Q: What does r2SCAN+rVV10 give for the band of the rock of CH3 bonded to N (mixed with the antisymmetric deformation of CH3 bonded to N; the highest in wavenumber of 4 such; one mode per cell) at the reacting site after the step N-H* + SiMe3(NMe2) → N-SiMe2(NMe2)* + CH4 on β-Si3N4(0001) surface terminated with 6.0 NH2 and 6.0 NH per nm² (simulation cell of 1.5 nm²) (remark: such values missed their lab check in r2SCAN+rVV10; the product may have lower forms)?
A: The harmonic wavenumber is 1289 cm-1.

Task: estimate the r2SCAN+rVV10 result for the band of the antisymmetric C-H stretch of CH3 bonded to N (the lower in wavenumber of 2 such; 4 modes per cell) at the reacting site before the step O-H* + O-Hf(C5H5)(NMe2)2* → (O)2Hf(C5H5)(NMe2)* + HNMe2 (earlier: HfCp(NMe2)3 binds at O-H and loses NMe2 as HNMe2) on amorphous SiO2 with 4.1 OH per nm² (1.5 nm² cell) (remark: such values missed their lab check in r2SCAN+rVV10; one small patch, and a learned potential made the glass).
Answer: harmonic wavenumber (intensity-weighted mean) 3012 cm-1, anharmonic wavenumber (Morse estimate) 2856 cm-1 and harmonic wavenumber with D in place of H 2232 cm-1

Task: estimate the PBEsol at r2SCAN's lattice result for a N–O defect pair (N_{Si}–O_{i}) in diamond cubic elemental silicon (charge -1, C1 symmetry, local vibrational mode: the 2nd highest of 4).
Answer: harmonic wavenumber (64-site cell, one k-point) 748 cm-1

Q: What does r2SCAN+rVV10 give for a gain peak (mostly the O-H stretch of weakly hydrogen-bonded OH bonded to two Al) in the infrared difference spectrum (after less before, reacting groups only, field normal to the surface, 20 cm-1 line width) of the step O-H* + O-MoF5* → (O)2MoF4* + HF (earlier: MoF6 binds at O-H and loses F as HF) on hydroxylated α-Al2O3(0001) (15.3 bridging OH/nm²) (simulation cell of 1.4 nm²) (remark: such values missed their lab check in r2SCAN+rVV10; the product may have lower forms)?
A: The harmonic wavenumber is 3808 cm-1.

Q: What does PBEsol at r2SCAN's lattice give for interstitial H in monoclinic HfO2 (space group P21/c) (charge +1, C1 symmetry, local vibrational mode: the highest of 2, mainly a stretch of O-H)?
A: The harmonic wavenumber is 3244 cm-1.